Simulation summary

## amorphous InGaZnO4 of low density (4.75 g/cm³), Zn atom (bonded to 4 O; 2.70 Å from the defect) at interstitial H (charge +1; as a hydroxyl; nearest metals Ga at 2.4 Å, Zn at 2.5 Å, Zn at 2.7 Å, Zn at 2.7 Å and Zn at 3.2 Å)
DFT-r2SCAN results
remark: not checked against measurements; a learned potential made the glass; without the cell's charged background, about 0.2 eV higher per unit of positive charge; with the core hole its sign may differ
Zn 1s XPS binding energy shift (initial-state approximation) referenced to the mean of all Zn sites in the defect-free film: -0.25 eV
initial-state Zn 1s core-level binding energy shift relative to the same atom in the defect-free structure: 0.26 eV